First-principles data

C16H28N6O18P4Zn2 [P-1]; r2SCAN+rVV10 shifted to the HSE06 gap; n (λ = 589 nm, E at 14° to a) 1.59; refractive index (589 nm, 37° from c) 1.66; refractive index for 589 nm light polarised at an angle of 45° to the b-axis 1.69
FeLa2N3 [Immm]; r2SCAN shifted to the HSE06 gap; index of refraction along a at a wavelength of 589 nm 2.74; refractive index n along [010] at λ = 589 nm 5.31; refractive index at 589 nm for light polarized along c 4.35
PbMg(CO3)2 [R-3]; r2SCAN shifted to the HSE06 gap + SOC; refractive index perpendicular to the c axis at 589 nm 1.94; refractive index at 589 nm for light polarized along c 1.74
AtBrF2Ra2 [P4mm]; r2SCAN shifted to the HSE06 gap + SOC; refractive index perpendicular to the c axis at 589 nm 1.95; refractive index at 589 nm for light polarized along c 1.93